Computed values

formula  symmetry  system  functional  result
tetragonal Hf1 Mn2 Sb1  I4/mmm, no. 139  -  r2SCAN meta-GGA  formation energy -0.15 eV per atom
cubic Be1 Rh2 Zr1  Fm3̄m, no. 225  element: Be  PBEsol, harmonic  lowest optical phonon at Γ (negative if imaginary) by PBEsol 190 cm⁻¹; highest phonon at Γ without the LO shift by PBEsol 308 cm⁻¹; lowest phonon among the waves that double the cell (negative if imaginary) by PBEsol 89 cm⁻¹; most imaginary phonon (negative, or 0 if there is none) by PBEsol 0 cm⁻¹; top of the phonon spectrum by PBEsol 381 cm⁻¹; mean phonon frequency by PBEsol 206 cm⁻¹
rhombohedral Ge1 Te3 Tl3  R3̄, no. 148  -  r2SCAN+rVV10  formation energy -0.26 eV per atom
tetragonal Au2 Pd5 Tl1  P4/mmm, no. 123  -  r2SCAN meta-GGA  centre of the filled Au d states -3.92 eV